crystal, space group, system, theory, remark, net moment [μB per atom]
eta-Mn3N2, I4/mmm, spins ferromagnetic, r2SCAN meta-GGA, -, 2.11
FeCo4Ni4, I4/mmm, -, r2SCAN meta-GGA, -, 1.40
Gd3S2F4, I4/mmm, +3% uniaxial strain along [001], HSE06 hybrid DFT, -, 2.34
TiPt2CoGe2, P-6m2, -, r2SCAN meta-GGA, -, 0.37
NbMn8Ni3, P3m1, -, r2SCAN meta-GGA, doubtful, 0.95
Ag3ReF7, Cm, -, TM, -, 0.27
SnVMoS6, P3m1, -, TASK, -, 0.12
LaMnAl6, P4/mmm, on the lattice of SrMnAl6, r2SCAN meta-GGA, -, 0.37